DFT results

WSnTeSe3 [C2/m, monoclinic] by optB88-vdW -> calculated band gap E_g 0.00 eV